r2SCAN run on CdSe [P63mc], cleavage on the (10-10) plane, wurtzite structure, cut between atomic planes 2.50 Å apart, with Cd and Se outermost on both sides finished: traction (at a rigid opening of 1.05 Å) = 5.91 GPa, traction (at a rigid opening of 1.4 Å) = 3.99 GPa, traction (at a rigid opening of 1.9 Å) = 2.09 GPa, traction (at a rigid opening of 2.6 Å) = 0.80 GPa, traction (at a rigid opening of 3.6 Å) = 0.23 GPa
r2SCAN run on Re [P63/mmc], cleavage along the (10-10) plane, bulk interplanar distance at the cut d = 1.59 Å (remark: in r2SCAN the structure is unstable, or nearly so, even before it's strained) finished: traction (at a rigid opening of 1.05 Å) = 31.1 GPa, traction (at a rigid opening of 1.4 Å) = 23.3 GPa, traction (at a rigid opening of 1.9 Å) = 13.5 GPa, traction (at a rigid opening of 2.6 Å) = 5.60 GPa, traction (at a rigid opening of 3.6 Å) = 1.43 GPa
r2SCAN run on CaO [Fm-3m], cleavage along the (211) plane, both surfaces Ca–O terminated, initial interplanar distance 0.98 Å at the cleavage plane finished: traction (at a rigid opening of 1.4 Å) = 25.0 GPa, traction (at a rigid opening of 1.9 Å) = 17.9 GPa, traction (at a rigid opening of 2.6 Å) = 10.0 GPa, traction (at a rigid opening of 3.6 Å) = 2.86 GPa
r2SCAN run on Ru [P63/mmc], cleavage fracture on a (0001) plane decorated with Rh_Ru substitutional defects, Γ_Rh = 3.95 nm⁻² (1 per 4 primitive 2D cells), cell charge q = 0, cleaved between atomic planes spaced by 2.13 Å finished: traction (at a rigid opening of 2.2 Å) = 7.19 GPa